Task: estimate the PBEsol result for TiMo2Si3C6 [P3m1].
Answer: N(E) within ~0.4 eV of EF 0.320 states/eV per atom

Q: What does LDA give for Sc3CoAg2 [#65]?
A: The N(E) within ~0.4 eV of EF is 0.769 states/eV per atom.